tetragonal Ni<sub>2</sub>B [I4/mcm] was studied in HSE06, where its computed electronic band gap equals 0.00 eV. Experimentally, Ni2B (I4/mcm) has a band gap of 0 eV (metallic, no gap). Within PBEsol, a neutral hafnium-site vacancy (V<sub>Hf</sub>) in tetragonal Pt<sub>6</sub>HfSc [P4/mmm] (supercell size: 32 atoms) is found to have a density of states within about 0.4 eV of the Fermi energy of 0.609 states/eV per atom. the trigonal Ag<sub>2</sub>Pt<sub>3</sub> (0001) surface [P-3m1] (slab thickness = 11.8 Å) was studied in HSE06, where its density of states within about 0.2 eV of the Fermi energy equals 0.298 states/eV per atom. Within PBEsol, trigonal V<sub>2</sub>MgSr<sub>3</sub>O<sub>9</sub> [P-3m1] is found to have a computed widest gap in the density of states around E<sub>F</sub> of 1.264 eV and a computed HOMO-LUMO gap of 1.264 eV. Within r2SCAN+D3(BJ)-ATM, a bismuth dopant on a germanium site (Bi<sub>Ge</sub>) in thortveitite-type In<sub>2</sub>Ge<sub>2</sub>O<sub>7</sub> [C2/m] (substitution level 1/6) is found to have a substitution energy of 4.07 eV. TaV3CrRh [Pm] was studied in OFR2, where its density of states within about 0.4 eV of the Fermi energy equals 0.748 states/eV per atom. A neutral hafnium-site vacancy (V<sub>Hf</sub>) (10-fold site) in orthorhombic Hf<sub>3</sub>P [Cmcm] (supercell size: 24 atoms) was studied in rev-vdW-DF2, where its density of states within about 0.4 eV of the Fermi energy equals 0.719 states/eV per atom. tetragonal Pd<sub>4</sub>P [I4<sub>1</sub>/a] was studied in r2SCAN+rVV10, where its E<sub>f</sub> equals -0.42 eV/atom.